{"compound": "single Co atom on free-standing graphene with a single C vacancy (biaxial tension, 6%)", "method": "r2SCAN+rVV10", "remark": "not checked against measurements; leaving the opening costs more", "permeation barrier across the sheet, referenced to the landing site [eV]": 1.21}
{"compound": "Cu on free-standing pristine graphene under +6% biaxial strain (tensile)", "method": "rev-vdW-DF2 on r2SCAN+rVV10 geometries", "remark": "not checked against measurements", "permeation barrier across the sheet, referenced to the landing site [eV]": 4.74}
{"compound": "one Sb atom on a free-standing 1H-WSe2 sheet with a WSe3 vacancy complex cut from the top side, three Se neighbours of the missing W being absent", "method": "rev-vdW-DF2 on r2SCAN+rVV10 geometries", "remark": "not checked against measurements; leaving the opening costs more", "activation energy for passing through the sheet from above, starting from the landing site [eV]": 1.14, "permeation barrier through the sheet from the lower side, relative to the adsorption site where the atom lands [eV]": 1.08}
{"compound": "isolated Ti atom on substrate-free 1H-MoS2 single layer with two side-by-side through-thickness S divacancies", "method": "r2SCAN+rVV10", "remark": "not checked against measurements; leaving the opening costs more", "permeation barrier across the sheet, referenced to the landing site [eV]": 1.87}
{"compound": "free-standing monolayer 1T-PtSe2 with one Pt vacancy and one adsorbed Cu atom", "method": "rev-vdW-DF2 on r2SCAN+rVV10 geometries", "remark": "not checked against measurements; may not be converged; a trap on the path costs more to leave; from below, a trap on the path costs more to leave; leaving the opening costs more; this method shows no barrier at that structure", "activation energy for passing through the sheet from above, starting from the landing site [eV]": -0.10}
{"compound": "single Ni adatom on a free-standing pristine InSe monolayer", "method": "rev-vdW-DF2 on r2SCAN+rVV10 geometries", "remark": "not checked against measurements; a trap on the path costs more to leave", "permeation barrier across the sheet, referenced to the landing site [eV]": 0.78}
{"compound": "one Ag atom on a freestanding ML h-BN membrane with a single B-site vacancy (V_B)", "method": "RPBE on r2SCAN+rVV10 geometries", "remark": "not checked against measurements; assumes that the spin changes freely; leaving the opening costs more", "permeation barrier across the sheet, referenced to the landing site [eV]": 1.29}
{"compound": "one Ru atom on free-standing graphene with a single C vacancy, at 6% biaxial tension", "method": "RPBE on r2SCAN+rVV10 geometries", "remark": "not checked against measurements; assumes that the spin changes freely; leaving the opening costs more", "permeation barrier across the sheet, referenced to the landing site [eV]": 1.74}
{"compound": "Zn single atom + 2 V_S (adjacent, both top layer) in free-standing 1H-MoS2 monolayer", "method": "rev-vdW-DF2 on r2SCAN+rVV10 geometries", "remark": "not checked against measurements; assumes that the spin changes freely", "activation energy for passing through the sheet from above, starting from the landing site [eV]": 3.52, "permeation barrier through the sheet from the lower side, relative to the adsorption site where the atom lands [eV]": 3.15}
{"compound": "one Cd atom on free-standing monolayer 1T-PtSe2 with one Se vacancy in the upper face", "method": "r2SCAN+rVV10", "remark": "not checked against measurements; assumes that the spin changes freely", "activation energy for passing through the sheet from above, starting from the landing site [eV]": 1.98, "permeation barrier through the sheet from the lower side, relative to the adsorption site where the atom lands [eV]": 0.74}
{"compound": "isolated Rh atom on free-standing monolayer 1H-MoS2 stretched biaxially by 6%, with two closest-spaced S vacancies on opposite faces", "method": "r2SCAN+rVV10", "remark": "not checked against measurements; assumes that the spin changes freely; leaving the opening costs more", "permeation barrier across the sheet, referenced to the landing site [eV]": 0.39}
{"compound": "single Ti atom on freestanding monolayer 1H-WS2 with an O_S substitutional defect in the upper face", "method": "rev-vdW-DF2 on r2SCAN+rVV10 geometries", "remark": "not checked against measurements; assumes that the spin changes freely", "activation energy for passing through the sheet from above, starting from the landing site [eV]": 3.29, "permeation barrier through the sheet from the lower side, relative to the adsorption site where the atom lands [eV]": 2.34}
{"compound": "one Ag atom on free-standing monolayer 1H-WS2 with a vacancy of one W and three of its S neighbours (cut from the upper face)", "method": "r2SCAN+rVV10", "remark": "not checked against measurements; leaving the opening costs more", "activation energy for passing through the sheet from above, starting from the landing site [eV]": 0.43, "permeation barrier through the sheet from the lower side, relative to the adsorption site where the atom lands [eV]": 0.40}
{"compound": "one W atom on free-standing graphene with a single C vacancy whose 3 rim atoms are replaced by N", "method": "HSE06+rVV10 on r2SCAN+rVV10 geometries", "remark": "not checked against measurements; a trap on the path costs more to leave; leaving the opening costs more", "permeation barrier across the sheet, referenced to the landing site [eV]": 2.54}
{"compound": "one Ta atom on a free-standing trigonal-prismatic (1H) MoSe2 monolayer missing one Se atom from its upper face", "method": "HSE06+rVV10 on r2SCAN+rVV10 geometries", "remark": "not checked against measurements; the path crosses beside the opening; from below, a trap on the path costs more to leave; assumes that the spin changes freely", "activation energy for passing through the sheet from above, starting from the landing site [eV]": 4.34, "permeation barrier through the sheet from the lower side, relative to the adsorption site where the atom lands [eV]": 0.07}
{"compound": "isolated Ru atom on substrate-free 1H-NbS2 single layer with a through-thickness S divacancy, one S atom missing from each face at the same lateral site", "method": "RPBE on rev-vdW-DF2 geometries", "remark": "not checked against measurements; assumes that the spin changes freely", "permeation barrier across the sheet, referenced to the landing site [eV]": 2.11}